DFT results

We ran DFT (PBEsol) on Sn2HfSiO8 in C2/m and found that its transverse acoustic velocity vT in polycrystalline form is 3.871 km s⁻¹ and its Debye temperature from elastic constants is 577.1 K.
We ran DFT (PBEsol) on Cs2CdBr in Cmcm and found that its transverse acoustic velocity vT in polycrystalline form is 1.002 km s⁻¹ and its Debye temperature from elastic constants is 90.54 K.
We ran DFT (PBEsol) on Mn3PtC in P-4m2 and found that its transverse acoustic velocity vT in polycrystalline form is 3.191 km s⁻¹ and its Debye temperature from elastic constants is 470.6 K.
We ran DFT (PBEsol) on Ga5AlPAs5 in P3m1 and found that its transverse acoustic velocity vT in polycrystalline form is 2.976 km s⁻¹ and its Debye temperature from elastic constants is 349.9 K.